Calculated properties

[r2SCAN on r2SCAN+rVV10 geometries] Ru(0001), with a quarter layer of O in hcp hollows (2×2), surface Ru atom (bonded to 9 Ru, and to Cl of the adsorbate; 1.2 Å below the adsorbate-free surface's top heavy atom) beside intact adsorbed SiH2Cl2, coverage 0.99 per nm² (remark: at best metastable, as a reacted form is lower): ground-state q_Bader(Ru) = 0.06 e, Bader charge of Ru with the core hole (hole charge included) = -0.22 e
[r2SCAN on r2SCAN+rVV10 geometries] bare RuAl(110), surface Ru atom (bonded to H, 6 Al and 4 Ru; level with the adsorbate-free surface's top heavy atom; one of 2 alike) beside intact adsorbed HNEt2, coverage 1.00 per nm²: ground-state q_Bader(Ru) = -1.75 e, Bader charge of Ru with the core hole (hole charge included) = -1.58 e